Simulation summary

At the RPBE-D3//r2SCAN+rVV10 level, atomic fluorine on the bare GaN(101̄0) surface (coverage of 1.01 nm⁻²) (remark: not checked against measurements) shows an adsorption energy (negative if bound) of -3.65 eV and an adsorption energy (against half a free F2 molecule) of -2.67 eV.
At the RPBE-D3//r2SCAN+rVV10 level, trifluoroacetylacetone (enol) adsorbed on a free monolayer of MoS2 (coverage 0.72 per nm², intact) (remark: not checked against measurements) shows an adsorption energy (negative if bound) of -0.50 eV.
At the rev-vdW-DF2//r2SCAN+rVV10 level, atomic F adsorbed on α-cristobalite SiO2(101) with 4.9 Cl per nm² (coverage 0.61 per nm²) (remark: not checked against measurements; at best metastable, as a reacted form is lower in r2SCAN+rVV10) shows an adsorption energy (negative if bound) of -0.92 eV and an adsorption energy (against half a free F2 molecule) of 0.26 eV.
According to HSE06-D3//r2SCAN+rVV10, HBr/anatase-TiO₂(101), clean surface (adsorbed without dissociation, 0.86/nm²) (remark: not checked against measurements; at best metastable, as a reacted form is lower in r2SCAN+rVV10) has an adsorption energy (negative if bound) of -0.48 eV.
According to rev-vdW-DF2, Mo(321) with adsorbed BH₃ (remark: this method missed its lab check) has an adsorption energy (negative if bound) of -2.88 eV.
According to ωB97M-V//r2SCAN+rVV10, SiCl4 adsorbed on bare α-Al2O3(0001) (coverage 0.73 per nm², intact) (remark: not checked against measurements; at best metastable, as a reacted form is lower in r2SCAN+rVV10) has an adsorption energy (negative if bound) of -0.74 eV.
At the ωB97M-V//r2SCAN+rVV10 level, sulfur adatom on amorphous HfO₂ with a surface OH density of 6.7 per nm² (coverage of 0.84 nm⁻²) (remark: not checked against measurements; one small patch, and a learned potential made the glass; a bond of the surface opens) shows an adsorption energy (negative if bound) of -2.05 eV.
According to r2SCAN+rVV10, Sn(NMe2)4 adsorbed on Si(100)-(2×1), with one H on each dimer atom (coverage 0.85 per nm², intact) (remark: not checked against measurements; at best metastable, as a reacted form is lower in r2SCAN+rVV10) has an adsorption energy (negative if bound) of -0.64 eV.